{"formula": "rutile TiO2", "case": "Ir_Ti, overall spin moment 2 μB when the defect charge is +1, 1 μB when it is 0", "xc": "HISS + one-dimensional multiphonon theory with HSE06 coupling", "remark": "depends on the cell's size; the host also self-traps holes; depends on where the coupling is taken; such values missed their lab check badly, and real capture can be far faster", "direct multiphonon capture cross-section at 300 K (hole capture at charge 0) [cm²]": 3.3e-18}
{"formula": "zinc-blende ZnS", "sg": "F-43m", "case": "interstitial H, net spin 0 μB at charge +1 and 1 μB at charge 0", "xc": "r2SCAN + one-dimensional multiphonon theory with HSE06 coupling", "remark": "a lower electronic state was found; one charge is never the lowest (negative U); one vibration describes it poorly; from an extrapolated curve; other routes probably dominate; such values missed their lab check badly, and real capture can be far faster", "direct multiphonon capture cross-section at 300 K (electron capture at charge +1) [cm²]": 2.7e-19}
{"formula": "rhombohedral LaAlO3", "case": "Ni_Al, overall spin moment 1 μB when the defect charge is 0, 2 μB when it is -1", "xc": "HSE06 + one-dimensional multiphonon theory", "remark": "from an extrapolated curve; other routes probably dominate; such values missed their lab check badly, and real capture can be far faster", "direct multiphonon capture cross-section at 300 K (hole capture at charge -1) [cm²]": 3e-15, "direct multiphonon capture cross-section at 150 K (hole capture at charge -1) [cm²]": 4.9e-15, "direct multiphonon capture cross-section at 450 K (hole capture at charge -1) [cm²]": 2.3e-15, "direct multiphonon capture coefficient at 300 K (hole capture at charge -1) [cm³/s]": 2.1e-08, "activation energy of the capture cross-section near 300 K (hole capture at charge -1) [eV]": -0.02}
{"formula": "monoclinic HfO2", "case": "(C_O–La_Hf) defect complex, 4-fold Hf-coordinated O site, mean distance 2.20 Å, total magnetic moment 1 μB for q = 0 and 0 μB for q = -1", "xc": "r2SCAN + one-dimensional multiphonon theory with HSE06 coupling", "remark": "such values missed their lab check badly, and real capture can be far faster", "direct multiphonon capture cross-section at 300 K (electron capture at charge 0) [cm²]": 1.3e-17}
{"formula": "β-Si3N4", "sg": "P63/m", "case": "Ge on Si's site next to Ge on Si's site, net spin 0 μB at charge 0 and 1 μB at charge -1", "xc": "HSE06 + one-dimensional multiphonon theory", "remark": "one charge is never the lowest (negative U); the pair isn't bound at some charges; from an extrapolated curve; such values missed their lab check badly, and real capture can be far faster", "direct multiphonon capture cross-section at 300 K (electron capture at charge 0) [cm²]": 5.7e-18, "direct multiphonon capture cross-section at 150 K (electron capture at charge 0) [cm²]": 5.4e-20, "direct multiphonon capture cross-section at 450 K (electron capture at charge 0) [cm²]": 5.1e-17, "direct multiphonon capture coefficient at 300 K (electron capture at charge 0) [cm³/s]": 7.8e-11, "activation energy of the capture cross-section near 300 K (electron capture at charge 0) [eV]": 0.16}
{"formula": "diamond cubic Si", "sg": "Fd-3m", "case": "(In_Si–Pt_Si) defect complex, overall spin moment 1 μB when the defect charge is 0, 0 μB when it is -1", "xc": "DD-r2SCAN + one-dimensional multiphonon theory with HSE06 coupling", "remark": "from an extrapolated curve; such values missed their lab check badly, and real capture can be far faster", "direct multiphonon capture cross-section at 300 K (electron capture at charge 0) [cm²]": 4.6e-17}
{"formula": "monoclinic Ga2O3", "case": "vanadium substitutional on Ga, Ga sublattice position coordinated by 4 O atoms, mean separation 1.84 Å, total spin magnetization 0 μB (charge state +2), 1 μB (charge state +1), metastable state of the +1 defect", "xc": "DD-r2SCAN + one-dimensional multiphonon theory with HSE06 coupling", "remark": "the host also self-traps holes; the repulsion is overstated; such values missed their lab check badly, and real capture can be far faster", "direct multiphonon capture cross-section at 300 K (hole capture at charge +1) [cm²]": 8.8e-23}
{"formula": "wurtzite BeO", "sg": "P6_3mc", "case": "Li_Be, overall spin moment 2 μB when the defect charge is +1, 1 μB when it is 0", "xc": "DD-r2SCAN + one-dimensional multiphonon theory with HSE06 coupling", "remark": "from an extrapolated curve; such values missed their lab check badly, and real capture can be far faster", "direct multiphonon capture cross-section at 300 K (hole capture at charge 0) [cm²]": 1e-15}
{"formula": "c-In2O3", "case": "(Mg_In–V_In) defect complex, first In site 6-coordinate by O, mean 2.18 Å, second In site 6-coordinate by O, mean 2.19 Å, spin-only moments 3 μB (charge +1) and 2 μB (charge 0)", "xc": "HISS + one-dimensional multiphonon theory with HSE06 coupling", "remark": "the same atoms are lower as another defect; from an extrapolated curve; other routes probably dominate; such values missed their lab check badly, and real capture can be far faster", "direct multiphonon capture cross-section at 300 K (electron capture at charge +1) [cm²]": 2.5e-17}
{"formula": "InGaZnO4", "sg": "P2/m", "case": "(Si_Ga–F_i) defect complex, ordered-cation model, N↑ − N↓ equivalent to 1 μB at q = +1 and 0 μB at q = 0, q = 0 not in its lowest-energy configuration but a metastable one", "xc": "HSE06 + one-dimensional multiphonon theory", "remark": "the same atoms are lower as another defect; one vibration describes it poorly; other routes probably dominate; such values missed their lab check badly, and real capture can be far faster", "direct multiphonon capture cross-section at 300 K (electron capture at charge +1) [cm²]": 7.2e-16, "direct multiphonon capture cross-section at 150 K (electron capture at charge +1) [cm²]": 6.8e-16, "direct multiphonon capture cross-section at 450 K (electron capture at charge +1) [cm²]": 7e-16, "direct multiphonon capture coefficient at 300 K (electron capture at charge +1) [cm³/s]": 1.7e-08, "activation energy of the capture cross-section near 300 K (electron capture at charge +1) [eV]": 0.00}
{"formula": "quartz-type GeO2", "case": "V_Ge, μ_tot(q = 0) = 0 μB, μ_tot(q = -1) = 1 μB, q = -1 in a metastable atomic configuration", "xc": "HISS + one-dimensional multiphonon theory with HSE06 coupling", "remark": "one charge is never the lowest (negative U); such values missed their lab check badly, and real capture can be far faster", "direct multiphonon capture cross-section at 300 K (electron capture at charge 0) [cm²]": 3e-16}
{"formula": "A-type La2O3", "case": "N_O, overall spin moment 1 μB when the defect charge is +2, 0 μB when it is +1", "xc": "HSE06 + one-dimensional multiphonon theory", "remark": "one charge is never the lowest (negative U); other routes probably dominate; depends on where the coupling is taken; such values missed their lab check badly, and real capture can be far faster", "direct multiphonon capture cross-section at 300 K (electron capture at charge +2) [cm²]": 3.2e-23, "direct multiphonon capture cross-section at 450 K (electron capture at charge +2) [cm²]": 1.4e-21, "direct multiphonon capture coefficient at 300 K (electron capture at charge +2) [cm³/s]": 3.7e-16, "activation energy of the capture cross-section near 300 K (electron capture at charge +2) [eV]": 0.22}